Simulation summary

According to PET-MAD-S 1.6 (machine-learned potential), AlInN2 (P-4m2) has an enthalpy of mixing ΔH_mix from the F-43m end members AlN and InN of 59.45 meV per atom.